Calculated properties

PBEsol run on mercury sulfide [P3121, #152] finished: formation energy from the elements = -0.1 eV/atom; vs expt.: formation enthalpy = -58.2 kJ/mol (α (cinnabar), 298 K)
PBE+U run on GdRhC2 [P41] finished: formation energy from the elements = -0.3 eV/atom